Simulation summary

Q: What does RPBE//r2SCAN+rVV10 give for the removal of one surface atom as GaO(g) on GaAs(110) surface carrying 2.2 adsorbed oxygen atoms per nm², with no adsorbates beforehand (1.35 nm^2 surface supercell) (remark: not checked against measurements; a rebuilt layer, which a real surface needn't reach; an upper bound)?
A: The energy required for removal at the least strongly held site found, any ligands being taken from the surface is 5.18 eV.

Q: What does rev-vdW-DF2//r2SCAN+rVV10 give for the removal of one surface atom as GeBr(g) on Br-exchanged Ge(111):H (one H per top Ge atom) with 0.8 H per nm² converted to Br (1.25 nm^2 surface supercell) (remark: not checked against measurements; an upper bound)?
A: The energy required for removal at the least strongly held site found, any ligands being taken from the surface is 4.17 eV.